r2SCAN predicts that Li3BiF6 in P21/m has a computed band gap of 5.6 eV.